DFT results

1. iridium(IV) oxide (P4$_{2}$/mnm), argon trapped by the oxygen vacancy, Ar coordinated by 3 Ir and 6 O, vacancy formation energy included, Ar referenced to Ar gas and removed O to elemental O: RPBE on rescaled r2SCAN geometries (remark: not checked against measurements) E$_{sol}$ (no ZPE) 8.40 eV, ZPE-corrected solution energy (ZPE from r2SCAN) 8.46 eV
2. aqueous cleavage of the Si-O bond of Si(CH$_{2}$OH)(OH)$_{2}$-OSiH$_{3}$ (a cluster model of a low-k film or a silane's monolayer) by acid hydrolysis with H$_{3}$O⁺, 3 additional explicit H₂O, etchant at 1 mol L⁻¹, associative reaction path: PBE0-D3(BJ)/SMD//B3LYP-D4 (remark: this method missed its lab check; probably too high, as the hydronium must stay beside the bond) ΔG(separated reactants → reactant complex) at 25 °C 15.5 kJ mol⁻¹, G$_{rel}$ of the intermediate (adduct, 25 °C, separated reactants as reference) 81.2 kJ mol⁻¹, relative free energy of the product complex (PC) at 25 °C, with the sum of the isolated reactants set to zero 40.5 kJ mol⁻¹
3. GaAl$_{3}$P$_{4}$ (P$\bar{4}$3m), interstitial Zn atom (Zn$_\text{i}$), ordered alloy, chemical potentials referenced to the elemental phases: HSE (remark: a lower state may be missing; not checked against measurements) defect formation enthalpy with the Fermi energy at midgap 2.06 eV, q minimizing the formation energy E$_{f}$(q) at E$_{F}$ = E$_{g}$/2 above the VBM 2 e, formation energy at the VBM for charge state +2 -0.24 eV
4. surface reaction WBr5* → WBr4* + Br* on silicon-terminated tetragonal WSi2(112) precovered with 3.2 N(CH3)2/nm², lateral cell area: 1.24 nm²: RPBE//rev-vdW-DF2 (remark: the barrier may be too high, as the path starts above the reactants' lowest state; the surface itself rearranges; the layer rearranges into a higher form than its reference, and a lower one may exist; the reactant is unbound in this method, so this means little) activation barrier relative to the adsorbed reactant 0.64 eV